compound, symmetry, method, result
orthorhombic Cu₂SnS₂Se, "Cmc2₁, no. 36", r2SCAN meta-GGA, density 5.118 g/cm³; mean distance to the nearest neighbour 2.341 Å; lattice constant a 11.63 Å; lattice constant b 6.729 Å; lattice constant c 6.447 Å; mean distance from Cu to its 4 nearest neighbours 2.337 Å
SrScAgSe3, Cmcm, r2SCAN meta-GGA, density 5.461 g/cm³; mean distance to the nearest neighbour 2.696 Å; lattice constant a 4.087 Å; lattice constant b 13.64 Å; lattice constant c 10.41 Å; mean distance from Se to its 3 nearest neighbours 2.708 Å